| crystal | space group | case | theory | remark | result |
|---|---|---|---|---|---|
| m-HfO2 | - | nearest-neighbor Ti_Hf–Li_i pair, ground-state configuration in each charge state | hybrid DFT (HSE06) | not checked against measurements | ΔE_form at ε_vol = -1.5% (hydrostatic), q = +1, E_F at VBM -45 meV; ΔE_form at ε_vol = +1.5% (hydrostatic), q = +1, E_F at VBM 16 meV; strain-induced shift in formation energy under -2% in-plane biaxial strain on (001), q = +1, E_F = E_VBM -265 meV; strain-induced shift in formation energy under +2% in-plane biaxial strain on (001), q = +1, E_F = E_VBM 146 meV; formation energy relative to the unstrained crystal at -1% strain under [100] uniaxial stress, charge +1, Fermi energy at the valence band edge -35 meV; formation energy relative to the unstrained crystal at +1% strain under [100] uniaxial stress, charge +1, Fermi energy at the valence band edge 37 meV |
| α-quartz SiO2 | P3_221, #154 | nearest-neighbor N_O–S_O pair, ground-state configuration in each charge state | hybrid DFT (HSE06) | not checked against measurements | ΔE_form at ε_vol = -1.5% (hydrostatic), q = +1, E_F at VBM -32 meV; ΔE_form at ε_vol = +1.5% (hydrostatic), q = +1, E_F at VBM 49 meV; strain-induced shift in formation energy under -2% in-plane biaxial strain on (001), q = +1, E_F = E_VBM -151 meV; strain-induced shift in formation energy under +2% in-plane biaxial strain on (001), q = +1, E_F = E_VBM 240 meV; strain-induced shift in formation energy for the lowest-energy defect orientation, uniaxial stress along [100], -1% strain, q = +1, E_F = E_VBM -72 meV; strain-induced shift in formation energy for the lowest-energy defect orientation, uniaxial stress along [100], +1% strain, q = +1, E_F = E_VBM 16 meV |